| Formula | Method | Remark | Forward barrier E_a,fwd, referenced to the adsorbed reactant [eV] |
|---|---|---|---|
| conversion of the ring species cyclo[CCCH(O)CHCHCH]* to cyclo[CCCCH(O)CHCH]* with release of H* onto Mo(321) | r2SCAN+rVV10//rev-vdW-DF2 | the same calculation in rev-vdW-DF2 missed its lab check | 0.98 |